Calculated properties

Crystal; Symmetry; System; Theory; Remark; Calculated bandgap [eV]
monoclinic AsSb5; Cm; (001) biaxial strain, ε = -1.6%; MS-B86bl; -; 0.00
rhombohedral AlCu2Pt2; R-3m; -; r2SCAN; -; 0.00
hexagonal As4N3NaO6; P6/mmm; -; DD-r2SCANH; -; 5.53
Ru2NiAl3; P4/mmm; -; r2SCAN; -; 0.00
trigonal AlGa7S3Se5; P3m1; P = 1 GPa; r2SCAN; -; 1.50
orthorhombic AlV8; Immm; -; PBEsol; doubtful: it relaxed to a cell whose proportions differ from the given one's by over 8%; 0.00
TlVBr6; F-43m; -; r2SCAN; -; 0.40
monoclinic Ag2MgSeSnTe3; Cm; ordered Cm structure with 50% unlike-atom pairs; PBE0; -; 1.44